Within LDA, Te substituting for As (site 3 of 5) in In3Al3PAs5 [Pm] (1 in 10) (remark: doubtful: it includes the strain energy of another functional's geometry) is found to have an energy of substitution of 0.8 eV. The C_N defect (site 1 of 4) in AlN2Sc [No. 12] (substituted fraction x = 1/16) was studied in PET-OMAD-S (machine-learned potential), where its energy of substitution equals 3.9 eV. Within r2SCAN+rVV10, the Te_Sn defect in ilmenite-type zinc metastannate [No. 148] (substituted fraction x = 1/8) is found to have an energy of substitution of 3.5 eV. Within r2SCAN+D3(BJ)-ATM, As substituting for Ti in ilmenite-type ZnTiO3 [R-3] (1 in 8) is found to have an energy of substitution of 7.5 eV. The Ga_Co defect in cobalt distannide [No. 140] (substituted fraction x = 1/8) was studied in vdW-DF2 (remark: doubtful: it includes the strain energy of another functional's geometry), where its energy of substitution equals 0.1 eV. Within HSE, Mg substituting for In (site 2 of 5) in In5GaP4Sb2 [Cm] (1 in 15) (remark: doubtful: it includes the strain energy of another functional's geometry) is found to have an energy of substitution of 0.1 eV. The Sn_Ga defect in CoGaMnRu [No. 216] (substituted fraction x = 1/8) was studied in r²SCAN (remark: doubtful), where its energy of substitution equals 0.4 eV. Within GGA-PBEsol, the Sr_Cs defect in Cs2HfLi2Se4 [No. 21] (substituted fraction x = 1/8) is found to have an energy of substitution of 0.9 eV.